Simulation summary

Q: What does r²SCAN give for orthorhombic CsLuTi2O6 (Amm2, #38) (at 6 GPa)?
A: The d_max from Cs to its first coordination shell is 3.031 Å and the ΔV/V is -5.215 %.